We ran PET-MAD-S 1.6 (machine-learned potential) on Zr2Ti2MoC4 (Cm) ((001) plane strained biaxially by -3%) and found that its volume is 11.9 Å³/atom.
When Mn3Co3Ni2 (Immm) ((100) plane strained biaxially by +3%) is calculated with WC, the density of states within about 0.2 eV of the Fermi level is 1.096 states/eV per atom, the spin polarisation near the Fermi level is 26.49 % and the largest spin moment on one atom is 2.797 μB.
When BaPd (Pnma) is calculated with DFT-HSE06, the calculated band gap is 0.00 eV.
When PtZr2S3Se3 (R3) is calculated with B3LYP, the onset of strong absorption (10 per μm) is 2.364 eV, the reflectance at 589 nm is 34.39 %, the refractive index at 589 nm is 3.836, the extinction coefficient at 589 nm is 0.002, the refractive index at 193 nm is 2.075 and the extinction coefficient at 193 nm is 1.791.
When In4Ga2AlAs7 (C2) ((001) plane strained biaxially by +0.8%) is calculated with DFT-r2SCAN, the energy relative to the unstrained cell is 1.150 meV/atom and the mean in-plane stress, positive in tension is 0.906 GPa.
When Cu4Ge (P4/nbm) is calculated with DFT-HSE06, the calculated band gap is 0.00 eV.
When K4Ca4AsP3 (P-1) is calculated with DFT-PBEsol (remark: doubtful), the hole mass (harmonic mean over directions) is 1.268 m_e.
We ran DFT-PBEsol on InGa2NAsP (Pm) (Pm order with 67% unlike pairs) and found that its volume is 19.3 Å³/atom.
When Mg2Cd2S2TeSe (P4/mmm) is calculated with r2SCAN+D3(BJ), the energy of formation is -0.98 eV/atom.
We ran DFT-PBEsol on ScRh4Ga3 (R-3m) (remark: without LO-TO splitting) and found that its top optical phonon is 270 cm-1.
We ran TM on Nb2RuIrO8 (Imm2) ((001) plane strained biaxially by +1.5%) and found that its volume is 11.5 Å³/atom.
When FeAlGe (I4mm) is calculated with TPSS, the density of states within about 0.2 eV of the Fermi level is 0.214 states/eV per atom, the mean Fermi velocity is 4.998 10⁵ m/s, the spin polarisation near the Fermi level is 94.75 % and the largest spin moment on one atom is 1.141 μB.
We ran r2SCAN+D3(BJ) on Sb2Se2Te (R-3m) (ε_[11-20] = +1%, uniaxial) and found that its calculated smallest direct gap is 0.556 eV.
We ran DFT-r2SCAN on SnHg3S4 (P-43m) and found that its mean electron mass is 0.30 m_e.
We ran PET-OMAD-S (machine-learned potential) on MoPt3Cu2 (P4/mmm) ((001) plane strained biaxially by -0.5%) and found that its energy relative to the unstrained cell is 0.523 meV/atom and its mean in-plane stress, positive in tension is -1.247 GPa.
We ran DFT-r2SCAN on Ga2GeSe5 (Cmcm) and found that its volume is 27.8 Å³/atom.